{"formula": "MgZrRh2", "sg": "P63/mmc", "case": "(10-11) surface", "xc": "r²SCAN", "work function [eV]": 3.44}
{"formula": "Sc₂ZrS₄", "sg": "I4/mmm", "xc": "r²SCAN", "formation energy [eV per atom]": -2.05}